Computed values

Calculations on trigonal K4Li3Tl2Ga3F18 (space group P-3m1) with DD-r2SCANH with spin-orbit coupling yield an excess of the least direct gap over the band gap by DD-r2SCANH of 0.09 eV.

Calculations on rhombohedral Tl2BaTe2 (thallium barium telluride) (space group R-3m) with optB86b-vdW yield a formation energy of -0.89 eV per atom.

With r2SCAN meta-GGA, we obtain for rhombohedral ZnSn5(PO4)6 (space group R3) a volume of 13.3 Å³ per atom.

With r2SCAN meta-GGA, we obtain for Zn3Al5Re4O11N5 (space group R3m) a magnetic moment of 0.00 μB per atom.